Computed values

ScIr2CuB2 (space group No. 65) by optB86b-vdW (remark: doubtful: it includes the strain energy of another functional's geometry) -> formation enthalpy -0.41 eV atom⁻¹
ScNi4Cu (space group No. 216) by PBEsol -> formation enthalpy -0.31 eV atom⁻¹
Ba2Au4AlGaGe2 (space group C222) by r2SCAN -> formation enthalpy -0.56 eV atom⁻¹
SrZn2PbTeSe3 (space group No. 6) by PBEsol -> formation enthalpy -0.81 eV atom⁻¹
TiNbMoCu5 (space group No. 123) by SOGGA -> formation enthalpy 0.06 eV atom⁻¹
alpha-Ga2O3 (space group No. 167) by LDA -> formation enthalpy -2.19 eV atom⁻¹; vs experiment: Ga2O3 (β, C2/m): formation enthalpy -260.3 kcal/mol (298 K)
Zn4Al (space group No. 65) by HSE06 -> formation enthalpy 0.11 eV atom⁻¹
ZrPdP (space group P-62m) by r2SCAN -> formation enthalpy -1.15 eV atom⁻¹
SrTiPt2Ga (space group No. 119) by PBEsol -> formation enthalpy -0.79 eV atom⁻¹
Ti2MoAlC2 (space group No. 156) by LDA (remark: doubtful: it includes the strain energy of another functional's geometry) -> formation enthalpy -0.68 eV atom⁻¹
CdHg5S2Te4 (space group No. 156) by PBEsol -> formation enthalpy -0.17 eV atom⁻¹
ZnCd2SeTe2 (space group P3m1) by PBEsol -> formation enthalpy -0.39 eV atom⁻¹
TaVMoIr (space group No. 216) by HSE06 -> formation enthalpy -0.43 eV atom⁻¹
AcAg2BSe2S2 (space group No. 5) by vdW-DF2 -> formation enthalpy -0.86 eV atom⁻¹
Hf2GaC (space group No. 166) by RPA@r2SCAN -> formation enthalpy -0.79 eV atom⁻¹
Cd5S2Se2Te (space group No. 44) by r2SCAN -> formation enthalpy -0.73 eV atom⁻¹